Compound; Space group; System; Functional; Remark; Result; experiment
Hg₆ZnSeTe₆; R3m, rhombohedral; P_Te (site 3 of 6), x_P = 16.7%; LDA; doubtful; "net spin moment of the cell 0.001 μB; largest spin moment on one atom 0.000 μB"; -
PdNi₂(100) surface; Immm, orthorhombic; thickness t = 4.0 Å; PET-OMat-S (machine-learned potential); -; surface energy 1.9 J/m²; -
HfZr₄C₂N₃; Cm, monoclinic; neutral V_Zr (site 1 of 4), 30-atom supercell, referenced to the pure elements; PBE; -; formation energy 5.2 eV; -
wurtzite zinc monoselenide(10-10) surface; P6₃mc, hexagonal; thickness t = 13.8 Å; rev-vdW-DF2; doubtful: it includes the strain energy of another functional's geometry; surface energy 0.4 J/m²; ZnSe (F-43m): surface energy 0.6 J/m² ((110) face, fracture energy, fracture experiments)
KScBr4; Cmmm; (010) surface, 5.3 Å film; HSE06; -; calculated band gap 4.1 eV; -
ordered Hf₀.₄Zr₀.₆S₂; C2/m, monoclinic; -; PET-OMAD-S+D3(BJ) (machine-learned potential); -; lowest optical phonon at the zone centre (negative if imaginary) 60.48 cm⁻¹; -
NbWS₃Se; P3m1, trigonal; neutral Hᵢ, 24-site supercell; LDA; -; density of states within about 0.4 eV of the Fermi level 0.284 states/eV per atom; -
zinc-blende InAs; F-43m; -; PET-OMat-S (machine-learned potential); -; "shear modulus (Hill average) 25.97 GPa; Young's modulus (Hill average) 66.21 GPa; elastic constant C11 72.06 GPa; elastic constant C12 37.46 GPa; elastic constant C44 34.10 GPa; Poisson's ratio (Hill average) 0.275"; shear modulus 31.4 GPa (zincblende, isotropic polycrystal average), Young's modulus 74 GPa, C11 83.29 GPa (zinc blende, 300 K), C12 45.3 GPa (cubic ZnS structure), C44 39.59 GPa (zinc blende, 300 K), Poisson's ratio 0.3
TiMo₂Si₆(001) surface; C222, orthorhombic; thickness t = 6.5 Å; PBE; -; work function 4.2 eV; -
Al₃PAs₂(11-20) surface; P3m1, trigonal; thickness t = 4.0 Å; PET-OMat-S (machine-learned potential); -; surface energy 0.6 J/m²; -
boron antimonide; -; 2D slab; PBE; -; "calculated widest gap near the Fermi level 0.321 eV; calculated gap between filled and empty levels 0.321 eV"; -
Fe₂CoNiB₄; Pm, monoclinic; Al_B (next to 2 B, 2 Co, 3 Fe and 2 Ni), x_Al = 6.25%; LDA; -; "density of states within about 0.4 eV of the Fermi level 0.559 states/eV per atom; spin polarisation near the Fermi level -26.75 %; net spin moment of the cell 3.353 μB; largest spin moment on one atom 0.537 μB"; -
CoCuSbAs; P3m1; (11-20) surface, 5.7 Å film; PBE; -; density of states within about 0.2 eV of the Fermi level 0.738 states/eV per atom; -
wurtzite zinc monosulfide(10-10) surface; P6₃mc, hexagonal; thickness t = 16.2 Å; PBE; -; ionization energy 5.9 eV; ZnS (phase not stated): ionisation energy 7.5 eV (photothreshold)
ZrSn2SSe5; P3m1; In substituting for Sn (site 2 of 2), 1 in 8; PBE+D3(BJ); doubtful; "net spin moment of the cell 0.209 μB; largest spin moment on one atom 0.022 μB"; -
Pt₃Au; Pm-3m, cubic; -; PBEsol; -; "density of states within about 0.4 eV of the Fermi level 1.072 states/eV per atom; Drude plasma energy (mean over directions) 6.911 eV; resistivity times mean free path, ρλ (mean over directions) 6.212 10⁻¹⁶ Ω m²"; -
trihafnium tetranitride; Fd-3m, cubic; -; HSE06; -; calculated band gap 1.9 eV; Hf3N4 (cubic (c-Hf3N4), I-43d): band gap 1.8 eV
ordered Mg₀.₈Zn₀.₂O; -; film with its surfaces parallel to the (100) planes, roughly 13 Å in thickness, corresponding to a {211} face of the cubic parent; PBEsol; -; electron affinity 4.1 eV; -
titanium monosilicide; Cmmm, orthorhombic; -; PET-OMAD-S (machine-learned potential); -; volume 14 Å³ per atom; -
Ga₂NP; Pmn2₁, orthorhombic; -; LDA; -; volume 15 Å³ per atom; -
Fe₃Co₂; -; film with its surfaces parallel to the (0001) planes, t_film ≈ 8 Å, surface ∥ parent {111}_cubic, outermost Co → Ni; r2SCAN; -; "density of states within about 0.2 eV of the Fermi level 0.702 states/eV per atom; spin polarisation near the Fermi level -57.43 %; largest spin moment on one atom 3.016 μB"; -
Ba2WReO6; Fm-3m; neutral O vacancy, 30-atom cell; PBEsol; -; "mean outward shift of the defect site's first shell of neighbours -0.087 Å; largest shift of a host atom 0.125 Å"; -
ordered W₀.₅Mo₀.₅O₃; Pmn2₁, orthorhombic; 2D slab, 2-layer stack; rev-vdW-DF2; -; cleavage energy 0.3 J/m²; -
TaWC; P3m1, trigonal; neutral W_Ta, 27-atom supercell, referenced to the pure elements; r²SCAN+SOC; doubtful: it includes the strain energy of another functional's geometry; formation energy 1.2 eV; -
CuZnSe₂; R3m, rhombohedral; -; PBEsol; -; formation energy -0.4 eV per atom; -
Ga2AlAs3; P1; neutral Ga vacancy (site 4 of 4), 24-atom cell, from the pure elements; PBE; doubtful: it includes the strain energy of another functional's geometry; formation energy 3.0 eV; -
magnesium silicon nitride(11-20) surface; P3m1, trigonal; thickness t = 7.8 Å; PBE; -; electron affinity 3.1 eV; -
zinc-blende CdTe; F-43m; -; r²SCAN+D3(BJ); -; bulk modulus 42 GPa; bulk modulus 42 GPa (cubic ZnS type, mean cation polyhedral modulus, equals crystal's by symmetry)
rutile (titanium(IV) oxide); -; (001) slab, thickness t = 4.5 Å; PBE; -; "mean distance to the nearest neighbour 1.881 Å; distance between the film's outermost nuclei 2.886 Å; shortest distance between two atoms 1.864 Å"; -
lanthanum yttriate(11-20) surface; P3m1, trigonal; thickness t = 7.6 Å; PBEsol; -; electron affinity 1.3 eV; -
MgSn₂O₃(010) surface; P2₁/m, monoclinic; thickness t = 6.0 Å; PBE; -; surface energy 0.5 J/m²; -
ordered In₀.₅Ga₀.₅S₀.₅Se₀.₅; R3m, rhombohedral; Sb_Se, 1 out of 7; PBE+D3(BJ); -; "calculated widest gap near the Fermi level 0.452 eV; calculated gap between filled and empty levels 0.000 eV"; -